Computed values

Q: What does ωB97M-V/C-PCM//B3LYP-D4 give for the aqueous-phase reaction between SiHF2(SiH3) and HOCl forming HCl and SiHF2(OSiH3) (1 mol dm⁻³ in pure water, undissociated forms, no explicit solvent) (remark: checked against only a few measurements)?
A: The free-energy change ΔG from reactants to products at 25 °C is -472.6 kJ/mol.

Task: estimate the ωB97M-V/SMD//B3LYP-D4 result for the aqueous-phase reaction between Si(OH)(CH3)(OSiH3)2 and H2O2 forming Si(OH)(OCH3)(OSiH3)2 and H2O (1 mol dm⁻³ in pure water, undissociated forms, no explicit solvent) (remark: checked against only a few measurements).
Answer: free-energy change ΔG from reactants to products at 25 °C -322.2 kJ/mol and electronic energy difference ΔEel (products minus reactants) -342.7 kJ/mol

Task: estimate the ωB97M-V/C-PCM//B3LYP-D4 result for the aqueous-phase reaction between HF and SiF3(CH2NH2) forming CH3(NH2) and SiF4 (1 mol dm⁻³ in pure water, undissociated forms, no explicit solvent) (remark: checked against only a few measurements).
Answer: free-energy change ΔG from reactants to products at 25 °C -115.6 kJ/mol

Q: What does LC-ωPBE-D3(BJ)/SMD//B3LYP-D4 give for the reaction H2O2 + Si(OH)3(OAs(OH)2) → Si(OH)3(OOH) + As(OH)3 in aqueous solution (1 mol dm⁻³ in pure water, undissociated forms, no explicit solvent) (remark: checked against only a few measurements)?
A: The free-energy change ΔG from reactants to products at 25 °C is 19.4 kJ/mol.

Task: estimate the LC-ωPBE-D3(BJ)/SMD//B3LYP-D4 result for the aqueous-phase reaction between SiF3(SbH2) and H2O2 forming SiF3(OSbH2) and H2O (1 mol dm⁻³ in pure water, undissociated forms, no explicit solvent) (remark: checked against only a few measurements).
Answer: free-energy change ΔG from reactants to products at 25 °C -428.0 kJ/mol

Task: estimate the PBE0-D3(BJ)/SMD//B3LYP-D4 result for HCl + In(OH)2(NHInCl2(H2O))(H2O) → In(OH)2(NH2)(H2O) + InCl3(H2O) in aqueous solution (1 mol dm⁻³ in pure water, undissociated forms, no explicit solvent) (remark: checked against only a few measurements).
Answer: free-energy change ΔG from reactants to products at 25 °C -68.2 kJ/mol

Task: estimate the DLPNO-CCSD(T)/CBS//B3LYP-D4 plus ωB97M-V/SMD solvation result for the aqueous-phase reaction between CH3C(O)OOH and SiH2(OH)(SiH3) forming CH3COOH and SiH(OH)2(SiH3) (1 mol dm⁻³ in pure water, undissociated forms, no explicit solvent) (remark: checked against only a few measurements).
Answer: free-energy change ΔG from reactants to products at 25 °C -448.0 kJ/mol

Q: What does r2SCAN-D4/SMD//B3LYP-D4 give for the aqueous-phase reaction between H2O and Zn(OH)(SeH)(H2O)2 forming Zn(OH)2(H2O)2 and SeH2 (1 mol dm⁻³ in pure water, undissociated forms, no explicit solvent) (remark: checked against only a few measurements)?
A: The free-energy change ΔG from reactants to products at 25 °C is 62.8 kJ/mol.

Task: estimate the ωB97M-V/SMD//B3LYP-D4 result for the forward reaction of the aqueous equilibrium Si(OH)2(NH2)(N(SiH3)2) + H2O2 ⇌ Si(OH)2(NH2)(OOH) + SiH3(NHSiH3) (1 mol dm⁻³ in pure water, undissociated forms, no explicit solvent) (remark: checked against only a few measurements).
Answer: free-energy change ΔG from reactants to products at 25 °C -19.6 kJ/mol and electronic energy difference ΔEel (products minus reactants) -10.7 kJ/mol

Task: estimate the r2SCAN-D4/SMD//B3LYP-D4 result for the aqueous reaction CH3C(O)OOH + Si(OH)3(Si(GeH3)2(SiH3)) → CH3COOH + Si(OH)3(OSi(GeH3)2(SiH3)) (1 mol dm⁻³ in pure water, undissociated forms, no explicit solvent) (remark: checked against only a few measurements).
Answer: free-energy change ΔG from reactants to products at 25 °C -496.0 kJ/mol

Q: What does LC-ωPBE-D3(BJ)/SMD//B3LYP-D4 give for the aqueous reaction H4F2N2Si2 (SMILES F[Si]1(F)N[SiH2]N1) + H3PO4 → SiF2(NHSiH2NH2)(OP(O)(OH)2) (1 mol dm⁻³ in pure water, undissociated forms, no explicit solvent) (remark: checked against only a few measurements)?
A: The free-energy change ΔG from reactants to products at 25 °C is -116.6 kJ/mol.

Task: estimate the ωB97M-V/C-PCM//B3LYP-D4 result for the aqueous-phase reaction between S(O)2(OH)(OOH) and SiH(OH)(SiH3)2 forming H2SO4 and Si(OH)2(SiH3)2 (1 mol dm⁻³ in pure water, undissociated forms, no explicit solvent) (remark: checked against only a few measurements).
Answer: free-energy change ΔG from reactants to products at 25 °C -449.9 kJ/mol

Q: What does LC-ωPBE-D3(BJ)/SMD//B3LYP-D4 give for the aqueous reaction H2O + C6H8O3Si (SMILES O[Si](O)(O)c1ccccc1) → Si(OH)4 + C6H6 (SMILES c1ccccc1) (undissociated molecules at 1 mol/L in pure water, no explicit solvent) (remark: checked against only a few measurements)?
A: The free-energy change ΔG from reactants to products at 25 °C is -105.0 kJ/mol.

Task: estimate the DLPNO-CCSD(T)/CBS//B3LYP-D4 plus ωB97M-V/SMD solvation result for the aqueous-phase reaction between Si(CH3)2(OSiH3)(CH2CH2CF3) and HF forming SiF(CH3)2(CH2CH2CF3) and SiH3(OH) (1 mol dm⁻³ in pure water, undissociated forms, no explicit solvent) (remark: checked against only a few measurements; the continuum hydrates HF too weakly).
Answer: free-energy change ΔG from reactants to products at 25 °C -30.6 kJ/mol

Task: estimate the DLPNO-CCSD(T)/CBS//B3LYP-D4 plus ωB97M-V/SMD solvation result for the aqueous-phase reaction between HOCl and SiH3(GeH3) forming HCl and GeH2(OH)(SiH3) (1 mol dm⁻³ in pure water, undissociated forms, no explicit solvent) (remark: checked against only a few measurements).
Answer: free-energy change ΔG from reactants to products at 25 °C -270.0 kJ/mol

Q: What does ωB97M-V/C-PCM//B3LYP-D4 give for the aqueous-phase reaction between NH2OH and GeH(OH)(SiH3)2 forming GeH(OH)(ONH2)(SiH3) and SiH4 (1 mol dm⁻³ in pure water, undissociated forms, no explicit solvent) (remark: checked against only a few measurements)?
A: The free-energy change ΔG from reactants to products at 25 °C is -26.0 kJ/mol.